a mean-field microkinetic model on rev-vdW-DF2 (worse than guessing on published processes) run on three-step thermal ALD of rhodium on the Rh(100) surface with a RhCp(COD)–O3–H2 pulse sequence, doses: 10 Pa for 2 s then 100 Pa for 10 s then 100 Pa for 10 s, with 5 s purges, cod: 1,5-cyclooctadiene (remark: this model missed its lab check; the model has no sink for the precursor's carbon, so any that stays limits growth; saturation is unsure, as dense layers rebuild the surface; self-limited growth) finished: net number of Rh atoms deposited per unit area per cycle at 200 °C = 1.5 atoms/nm², net number of Rh atoms deposited per unit area per cycle at 300 °C = 1.4 atoms/nm², net number of Rh atoms deposited per unit area per cycle at 400 °C = 1.1 atoms/nm²